{"compound": "an O vacancy with added 2 H near the interface of Al2O3 on In0.5Ga0.5As(110)", "system": "0.3 Å into the amorphous Al2O3 from interface 1, the upper (110) face of In0.5Ga0.5As against Al2O3", "method": "HSE06", "remark": "one site in one model; one charge is only metastable; the glass itself may hold the carrier; includes a wider rearrangement of the stack; this method missed its lab check", "transition level above valence band of In0.5Ga0.5As (+2/0) [eV]": 1.00}
{"compound": "P vacancy with added F near the interface of pseudomorphic In0.5Ga0.5As on InP(001)", "system": "InP side of interface 1, d = 2.3 Å", "method": "r2SCAN", "remark": "one site in one model; one charge is only metastable; includes a wider rearrangement of the stack; its depth differs with its charge; the same calculation in HSE06 missed its lab check", "transition level above valence band of In0.5Ga0.5As (0/-1) [eV]": 0.98, "transition level above valence band of In0.5Ga0.5As (0/-2) [eV]": 0.91, "transition level above valence band of In0.5Ga0.5As (-1/-2) [eV]": 0.83}